Simulation summary

According to HSE, the Co_Mo defect in 3R-molybdenum(IV) sulfide (space group R3m) (remark: this method missed its lab check on levels) has a zero-phonon line for hole capture in charge state -2 of 0.84 eV, a Franck–Condon relaxation energy on hole trapping by the -2 charge state of 0.04 eV, a luminescence peak if a centre of charge -2 captures a hole radiatively of 0.80 eV and an emission FWHM at 300 K for hole capture in charge state -2 of 0.11 eV. At the HSE level, the Cu_i defect in normal spinel magnesium aluminum oxide (remark: a lower state may be missing; this method missed its lab check on levels) shows a zero-phonon energy for electron capture at a centre of charge +2 of 4.81 eV, a relaxation energy for electron capture in charge state +2 of 1.51 eV, a mean phonon energy ħω for electron capture at q = +2 of 76 meV, a Huang–Rhys factor S (lower bound, electron capture, q = +2) of 19.8, a classical electron capture barrier ΔEb (initial charge +2) of 1.82 eV and a PL band maximum ħω_max for radiative capture of a CBM electron in charge state +2 of 3.31 eV. At the r²SCAN with HSE06 band edges + a polaron self-interaction correction level, the Y_Sc defect in ScAl7N8 (space group Cm) (chemically ordered alloy) shows a zero-phonon energy for electron capture at a centre of charge +1 of 4.54 eV, a relaxation energy for electron capture in charge state +1 of 0.66 eV, a mean phonon energy ħω for electron capture at q = +1 of 71 meV, a Huang–Rhys factor S (lower bound, electron capture, q = +1) of 9.3, a classical electron capture barrier ΔEb (initial charge +1) of 5.67 eV and a photoluminescence linewidth at 300 K for recombination of a conduction-band electron with the defect in charge state +1 of 0.55 eV. At the r²SCAN+rVV10 with HSE06 band edges level, the Sb_Se defect in α-arsenic(III) selenide (Wyckoff position 4e, coordinated by 2 As at 2.45 Å on average) (remark: this method missed its lab check on levels) shows a zero-phonon line for hole capture in charge state -1 of 1.02 eV, a Franck–Condon relaxation energy on hole trapping by the -1 charge state of 0.14 eV, a mean phonon energy Eph for capture of a hole by the -1 charge state of 19 meV, a Huang–Rhys factor S (lower bound, hole capture, q = -1) of 7.3, a classical activation barrier to radiationless hole capture at a centre of charge -1 of 1.36 eV and an emission FWHM at 300 K for hole capture in charge state -1 of 0.21 eV. According to DD-RSH-CAM, Na on Ga's site in β-Ga2O3 (space group C2/m) (on the 4i site with 6 O neighbours at a mean 1.99 Å) has a zero-phonon energy for electron capture at a centre of charge -1 of 2.93 eV, a relaxation energy for electron capture in charge state -1 of 1.46 eV, a mean phonon energy ħω for electron capture at q = -1 of 53 meV, a Huang–Rhys factor S (lower bound, electron capture, q = -1) of 27.6, a classical electron capture barrier ΔEb (initial charge -1) of 0.37 eV and a PL band maximum ħω_max for radiative capture of a CBM electron in charge state -1 of 1.48 eV. According to DD-RSH-CAM, the W_Y defect in trigonal yttrium oxide fluoride has a zero-phonon line for hole capture in charge state +1 of 4.54 eV, a Franck–Condon relaxation energy on hole trapping by the +1 charge state of 1.57 eV, a mean phonon energy Eph for capture of a hole by the +1 charge state of 70 meV, a Huang–Rhys factor S (lower bound, hole capture, q = +1) of 22.6, a classical activation barrier to radiationless hole capture at a centre of charge +1 of 1.40 eV and a luminescence peak if a centre of charge +1 captures a hole radiatively of 2.97 eV. At the DD-RSH-CAM level, the Na_Y defect in YAG (yttrium aluminum garnet) (space group Ia-3d) shows a zero-phonon energy for electron capture at a centre of charge -1 of 5.30 eV, a relaxation energy for electron capture in charge state -1 of 1.57 eV, a mean phonon energy ħω for electron capture at q = -1 of 67 meV, a Huang–Rhys factor S (lower bound, electron capture, q = -1) of 23.5, a classical electron capture barrier ΔEb (initial charge -1) of 2.21 eV and a PL band maximum ħω_max for radiative capture of a CBM electron in charge state -1 of 3.73 eV. At the HSE level, Co on Al's site in wurtzite AlN (space group P63mc) (remark: this method missed its lab check on levels) shows a zero-phonon energy for electron capture at a centre of charge 0 of 3.51 eV, a relaxation energy for electron capture in charge state 0 of 0.65 eV, a mean phonon energy ħω for electron capture at q = 0 of 90 meV, a Huang–Rhys factor S (lower bound, electron capture, q = 0) of 7.2, a classical electron capture barrier ΔEb (initial charge 0) of 3.13 eV and a PL band maximum ħω_max for radiative capture of a CBM electron in charge state 0 of 2.85 eV. According to DD-RSH-CAM, the Li_i defect in zircon (ZrSiO4) (remark: a lower state may be missing; this method missed its lab check on levels) has a zero-phonon line for hole capture in charge state 0 of 6.66 eV, a Franck–Condon relaxation energy on hole trapping by the 0 charge state of 0.95 eV, a mean phonon energy Eph for capture of a hole by the 0 charge state of 93 meV, a Huang–Rhys factor S (lower bound, hole capture, q = 0) of 10.2, a classical activation barrier to radiationless hole capture at a centre of charge 0 of 8.62 eV and a luminescence peak if a centre of charge 0 captures a hole radiatively of 5.71 eV. According to HSE, Ir on Al's site in CuAu-ordered GaAlAs2 (space group P-4m2) (an ordered alloy) (remark: a lower state may be missing) has a zero-phonon energy for electron capture at a centre of charge +1 of 1.19 eV, a relaxation energy for electron capture in charge state +1 of 0.24 eV, a mean phonon energy ħω for electron capture at q = +1 of 21 meV, a Huang–Rhys factor S (lower bound, electron capture, q = +1) of 11.2, a classical electron capture barrier ΔEb (initial charge +1) of 0.95 eV and a PL band maximum ħω_max for radiative capture of a CBM electron in charge state +1 of 0.95 eV. According to DD-RSH-CAM, interstitial K in C (space group Fd-3m) (remark: the carriers may be the host's own; a lower state may be missing; not converged with the cell's size; this method missed its lab check on levels) has a zero-phonon line for hole capture in charge state 0 of 2.89 eV, a Franck–Condon relaxation energy on hole trapping by the 0 charge state of 0.17 eV, a mean phonon energy Eph for capture of a hole by the 0 charge state of 93 meV, a Huang–Rhys factor S (lower bound, hole capture, q = 0) of 1.9, a classical activation barrier to radiationless hole capture at a centre of charge 0 of 10.72 eV and a luminescence peak if a centre of charge 0 captures a hole radiatively of 2.72 eV. According to HSE, the Mo_i defect in In4AsP3 (space group P-43m) (chemically ordered alloy) (remark: a lower state may be missing; a charge may not be stable; this method missed its lab check on levels) has a zero-phonon line for hole capture in charge state +1 of 0.78 eV, a Franck–Condon relaxation energy on hole trapping by the +1 charge state of 0.17 eV, a mean phonon energy Eph for capture of a hole by the +1 charge state of 22 meV, a Huang–Rhys factor S (lower bound, hole capture, q = +1) of 7.8, a classical activation barrier to radiationless hole capture at a centre of charge +1 of 0.56 eV and a luminescence peak if a centre of charge +1 captures a hole radiatively of 0.61 eV. At the r²SCAN+rVV10 with HSE06 band edges level, the Ba_W defect in 2H-tungsten(IV) selenide (space group P63/mmc) shows a zero-phonon line for hole capture in charge state -2 of 1.01 eV, a Franck–Condon relaxation energy on hole trapping by the -2 charge state of 0.05 eV and an emission FWHM at 300 K for hole capture in charge state -2 of 0.11 eV. At the r²SCAN with HSE06 band edges level, Ir on Hf's site in monoclinic HfO2 (space group P21/c) shows a zero-phonon energy for electron capture at a centre of charge 0 of 3.09 eV, a relaxation energy for electron capture in charge state 0 of 0.87 eV, a mean phonon energy ħω for electron capture at q = 0 of 65 meV, a Huang–Rhys factor S (lower bound, electron capture, q = 0) of 13.4, a classical electron capture barrier ΔEb (initial charge 0) of 1.42 eV and a photoluminescence linewidth at 300 K for recombination of a conduction-band electron with the defect in charge state 0 of 0.61 eV. According to r²SCAN with HSE06 band edges, the W_Zr defect in t-zirconium oxide has a zero-phonon line for hole capture in charge state +1 of 3.42 eV, a Franck–Condon relaxation energy on hole trapping by the +1 charge state of 1.01 eV, a mean phonon energy Eph for capture of a hole by the +1 charge state of 76 meV, a Huang–Rhys factor S (lower bound, hole capture, q = +1) of 13.2, a classical activation barrier to radiationless hole capture at a centre of charge +1 of 1.45 eV and an emission FWHM at 300 K for hole capture in charge state +1 of 0.69 eV. At the r²SCAN with HSE06 band edges level, the Si_i defect in hafnium zirconate (space group P-1) (chemically ordered alloy) (remark: a lower state may be missing; an unsure finite-size correction) shows a zero-phonon line for hole capture in charge state +2 of 3.02 eV, a Franck–Condon relaxation energy on hole trapping by the +2 charge state of 1.65 eV and an emission FWHM at 300 K for hole capture in charge state +2 of 0.81 eV. At the HSE level, the Ru_i defect in rutile titania (remark: a lower state may be missing; a charge may not be stable; this method missed its lab check on levels) shows a zero-phonon line for hole capture in charge state +3 of 1.86 eV, a Franck–Condon relaxation energy on hole trapping by the +3 charge state of 0.87 eV, a mean phonon energy Eph for capture of a hole by the +3 charge state of 69 meV, a Huang–Rhys factor S (lower bound, hole capture, q = +3) of 12.7, a classical activation barrier to radiationless hole capture at a centre of charge +3 of 0.28 eV and a luminescence peak if a centre of charge +3 captures a hole radiatively of 0.99 eV. According to r²SCAN with HSE06 band edges, the Cu_Ga defect in cubic gallium(III) phosphide (remark: this method missed its lab check on levels) has a zero-phonon energy for electron capture at a centre of charge -1 of 1.24 eV, a relaxation energy for electron capture in charge state -1 of 0.14 eV, a mean phonon energy ħω for electron capture at q = -1 of 32 meV, a Huang–Rhys factor S (lower bound, electron capture, q = -1) of 4.3, a classical electron capture barrier ΔEb (initial charge -1) of 2.23 eV and a photoluminescence linewidth at 300 K for recombination of a conduction-band electron with the defect in charge state -1 of 0.21 eV. According to DD-RSH-CAM, the Li_Si defect in 3C-carborundum has a zero-phonon line for hole capture in charge state -1 of 1.41 eV, a Franck–Condon relaxation energy on hole trapping by the -1 charge state of 0.36 eV, a mean phonon energy Eph for capture of a hole by the -1 charge state of 74 meV, a Huang–Rhys factor S (lower bound, hole capture, q = -1) of 4.9, a classical activation barrier to radiationless hole capture at a centre of charge -1 of 0.76 eV and a luminescence peak if a centre of charge -1 captures a hole radiatively of 1.05 eV. According to r²SCAN+rVV10 with HSE06 band edges, the P_Ge defect in cristobalite-like germanium(IV) selenide (space group I-42d) (remark: this method missed its lab check on levels) has a zero-phonon line for hole capture in charge state -1 of 1.41 eV, a Franck–Condon relaxation energy on hole trapping by the -1 charge state of 0.51 eV, a mean phonon energy Eph for capture of a hole by the -1 charge state of 18 meV, a Huang–Rhys factor S (lower bound, hole capture, q = -1) of 27.7, a classical activation barrier to radiationless hole capture at a centre of charge -1 of 0.41 eV and an emission FWHM at 300 K for hole capture in charge state -1 of 0.39 eV. At the r²SCAN with HSE06 band edges level, the In_Al defect in Al7BN8 (space group Cm) (ordered compound, not a random alloy, Wyckoff site 4b, 4 × N at d_avg = 1.90 Å) (remark: the carriers may be the host's own; a charge may not be stable) shows a zero-phonon line for hole capture in charge state -1 of 4.76 eV, a Franck–Condon relaxation energy on hole trapping by the -1 charge state of 1.16 eV, a mean phonon energy Eph for capture of a hole by the -1 charge state of 78 meV, a Huang–Rhys factor S (lower bound, hole capture, q = -1) of 14.9, a classical activation barrier to radiationless hole capture at a centre of charge -1 of 2.78 eV and an emission FWHM at 300 K for hole capture in charge state -1 of 0.75 eV. According to HSE, the As_N defect in InAl7N8 (space group Cm) (ordered alloy, Wyckoff position 2a, coordinated by 4 Al at an average distance of 1.94 Å) has a zero-phonon energy for electron capture at a centre of charge +1 of 3.46 eV, a relaxation energy for electron capture in charge state +1 of 0.76 eV, a mean phonon energy ħω for electron capture at q = +1 of 63 meV, a Huang–Rhys factor S (lower bound, electron capture, q = +1) of 12.1, a classical electron capture barrier ΔEb (initial charge +1) of 2.40 eV and a PL band maximum ħω_max for radiative capture of a CBM electron in charge state +1 of 2.70 eV. At the DD-RSH-CAM level, the Mg_i defect in cubic scandium(III) oxide (remark: a lower state may be missing; the carriers may be the host's own; this method missed its lab check on levels) shows a zero-phonon line for hole capture in charge state +1 of 5.80 eV, a Franck–Condon relaxation energy on hole trapping by the +1 charge state of 1.14 eV, a mean phonon energy Eph for capture of a hole by the +1 charge state of 65 meV, a Huang–Rhys factor S (lower bound, hole capture, q = +1) of 17.6, a classical activation barrier to radiationless hole capture at a centre of charge +1 of 4.77 eV and a luminescence peak if a centre of charge +1 captures a hole radiatively of 4.66 eV. At the HSE level, the Ir_Al defect in zinc blende aluminium arsenide shows a zero-phonon energy for electron capture at a centre of charge +1 of 1.40 eV, a relaxation energy for electron capture in charge state +1 of 0.26 eV, a mean phonon energy ħω for electron capture at q = +1 of 27 meV, a Huang–Rhys factor S (lower bound, electron capture, q = +1) of 9.5, a classical electron capture barrier ΔEb (initial charge +1) of 1.25 eV and a PL band maximum ħω_max for radiative capture of a CBM electron in charge state +1 of 1.14 eV. At the DD-RSH-CAM level, the Ir_In defect in zinc blende indium(III) phosphide (space group F-43m) shows a zero-phonon line for hole capture in charge state 0 of 0.76 eV, a Franck–Condon relaxation energy on hole trapping by the 0 charge state of 0.27 eV, a mean phonon energy Eph for capture of a hole by the 0 charge state of 25 meV, a Huang–Rhys factor S (lower bound, hole capture, q = 0) of 10.8, a classical activation barrier to radiationless hole capture at a centre of charge 0 of 0.22 eV and a luminescence peak if a centre of charge 0 captures a hole radiatively of 0.49 eV. According to HSE, the Hf_Li defect in ferroelectric lithium metatantalate has a zero-phonon line for hole capture in charge state +2 of 5.17 eV, a Franck–Condon relaxation energy on hole trapping by the +2 charge state of 1.07 eV, a mean phonon energy Eph for capture of a hole by the +2 charge state of 75 meV, a Huang–Rhys factor S (lower bound, hole capture, q = +2) of 14.4, a classical activation barrier to radiationless hole capture at a centre of charge +2 of 3.91 eV and a luminescence peak if a centre of charge +2 captures a hole radiatively of 4.10 eV. According to r²SCAN with HSE06 band edges, Hf on Mg's site in rutile MgF2 (space group P42/mnm) (remark: an unsure finite-size correction) has a zero-phonon line for hole capture in charge state +1 of 6.06 eV, a Franck–Condon relaxation energy on hole trapping by the +1 charge state of 1.84 eV, a mean phonon energy Eph for capture of a hole by the +1 charge state of 62 meV, a Huang–Rhys factor S (lower bound, hole capture, q = +1) of 29.9, a classical activation barrier to radiationless hole capture at a centre of charge +1 of 2.42 eV and an emission FWHM at 300 K for hole capture in charge state +1 of 0.87 eV. At the HSE level, the Mg_i defect in h-boron nitride (remark: a lower state may be missing; the carriers may be the host's own; this method missed its lab check on levels) shows a zero-phonon line for hole capture in charge state +1 of 3.88 eV, a Franck–Condon relaxation energy on hole trapping by the +1 charge state of 1.16 eV, a mean phonon energy Eph for capture of a hole by the +1 charge state of 105 meV, a Huang–Rhys factor S (lower bound, hole capture, q = +1) of 11.0, a classical activation barrier to radiationless hole capture at a centre of charge +1 of 1.59 eV and a luminescence peak if a centre of charge +1 captures a hole radiatively of 2.72 eV. At the DD-RSH-CAM level, the As_Se defect in Zn4SeS3 (space group P-43m) (chemically ordered alloy) (remark: this method missed its lab check on levels) shows a zero-phonon energy for electron capture at a centre of charge 0 of 2.35 eV, a relaxation energy for electron capture in charge state 0 of 0.55 eV, a mean phonon energy ħω for electron capture at q = 0 of 27 meV, a Huang–Rhys factor S (lower bound, electron capture, q = 0) of 20.1, a classical electron capture barrier ΔEb (initial charge 0) of 1.49 eV and a PL band maximum ħω_max for radiative capture of a CBM electron in charge state 0 of 1.81 eV. According to DD-RSH-CAM, the Sn_Nb defect in trigonal LN (remark: a charge may not be stable; this method missed its lab check on levels) has a zero-phonon energy for electron capture at a centre of charge 0 of 4.28 eV, a relaxation energy for electron capture in charge state 0 of 1.70 eV, a mean phonon energy ħω for electron capture at q = 0 of 55 meV, a Huang–Rhys factor S (lower bound, electron capture, q = 0) of 31.1, a classical electron capture barrier ΔEb (initial charge 0) of 0.98 eV and a PL band maximum ħω_max for radiative capture of a CBM electron in charge state 0 of 2.58 eV. At the DD-RSH-CAM level, the Ti_Hf defect in hafnium orthosilicate (space group I41/amd) (remark: this method missed its lab check on levels) shows a zero-phonon energy for electron capture at a centre of charge 0 of 4.60 eV, a relaxation energy for electron capture in charge state 0 of 1.13 eV, a mean phonon energy ħω for electron capture at q = 0 of 94 meV, a Huang–Rhys factor S (lower bound, electron capture, q = 0) of 12.0, a classical electron capture barrier ΔEb (initial charge 0) of 2.67 eV and a PL band maximum ħω_max for radiative capture of a CBM electron in charge state 0 of 3.47 eV. According to DD-RSH-CAM, the Mo_i defect in rhombohedral indium(II) selenide (remark: a lower state may be missing; this method missed its lab check on levels) has a zero-phonon line for hole capture in charge state +1 of 0.86 eV, a Franck–Condon relaxation energy on hole trapping by the +1 charge state of 0.22 eV, a mean phonon energy Eph for capture of a hole by the +1 charge state of 18 meV, a Huang–Rhys factor S (lower bound, hole capture, q = +1) of 11.9, a classical activation barrier to radiationless hole capture at a centre of charge +1 of 0.48 eV and a luminescence peak if a centre of charge +1 captures a hole radiatively of 0.64 eV.